amorphous oxide of Ga and Zn in the atomic ratio 1:5, O atom (bonded to 1 Ga and 3 Zn at 1.88 to 2.01 Å), melt-quench model no. 3, without defects by r2SCAN with semicore states (remark: such values missed their lab check; a learned potential made the glass) → C_Q(¹⁷O) 1.49 MHz